[r²SCAN on r²SCAN+rVV10 geometries] bare monoclinic HfO2(001), surface Hf atom (bonded to 4 O, and to O of the adsorbate; 0.8 Å below the adsorbate-free surface's top heavy atom) beside reacted MeOH (split into CH3O (on Hf) and H (on O)), coverage 0.95 per nm² (remark: the surface is metastable, as it has a lower form; other products may be lower): ground-state partial charge on Hf from Bader analysis = 2.54 e, net Bader charge of the core-ionized hafnium atom, core-hole charge included = 2.69 e